With HSE06, we obtain for MnRu3Ge4 in R3 a magnetic moment of 0.59 μB per atom. With HSE06+D3, we obtain for dimorphite (tetraarsenic trisulfide) in Pnma (-0.5% biaxial strain in the (001) plane) a calculated Eg (direct) of 2.963 eV, a strain energy of -0.013 meV/atom and a mean in-plane stress σ∥ (positive = tensile) of -0.004 GPa. With HSE12, we obtain for LaYMn2CSi2 in Cm a calculated band gap of 0.00 eV. Calculations on thallium monotelluride in I4/mcm (on the lattice of TlSe) with SCAN yield a calculated band gap of 0.00 eV.